First-principles data

With r2SCAN+U, we obtain for Ag₃FeAs₂O₈ (C2/m) an Ag 4d orbital occupancy per atom of 9.9, an occupied Ag 4d band centre relative to the VBM of -1.79 eV, a Fe 3d orbital occupancy per atom of 5.6, an occupied Fe 3d band centre relative to the VBM of -6.74 eV, an As 4s orbital occupancy per atom of 0.5 and an occupied As 4s band centre relative to the VBM of -9.75 eV.

With r2SCAN+rVV10, we obtain for Gd3CBr5 (P-1) an electron effective mass m* of 4.40 m₀.

With r2SCAN+rVV10, we obtain for the actinium plutonium sulfide Ac₅Pu₂S₁₂ (C2/m) a mean Bader atomic volume of actinium of 25.4 Å³, a mean Bader atomic volume of plutonium of 17.9 Å³ and a mean Bader atomic volume of sulfur of 33.0 Å³.

Calculations on La₂Sc₂Mg₁₅ intermetallic (R3̄m) with r2SCAN yield a mean atoms-in-molecules (AIM) charge on La of 1.13 e and a mean atoms-in-molecules (AIM) charge on Sc of 0.71 e.

With r2SCAN, we obtain for La8YIn2 (Immm) a formation energy per atom of -0.20 eV per atom.

Calculations on Ca₂PtAl₃ intermetallic (R3̄m) with r2SCAN yield an unscreened Drude plasma energy of 5.12 eV, an unscreened plasma energy (minimum over polarisation directions) of 4.99 eV, a lowest plasmon energy of 13.94 eV, a localised surface plasmon Q factor (−ε1/ε2) for 633 nm light of 0.74, a solar-weighted absorptance of an optically thick sample of 33 % and a daylight transmittance of a 10 nm film of 33 %.

Calculations on PdAgZn₄ intermetallic (Cmmm) with r2SCAN yield a ρλ product along the least favorable axis of 12.6 ×10⁻¹⁶ Ω m².

With r2SCAN, we obtain for NdCuIn intermetallic (P6̄2m) a mean Bader atomic volume of neodymium of 21.5 Å³, a mean Bader atomic volume of copper of 20.4 Å³ and a mean Bader atomic volume of indium of 25.4 Å³.